r2SCAN predicts that Ti2NbPd (P4/mmm) has a states at the Fermi level of 0.78 per eV per atom.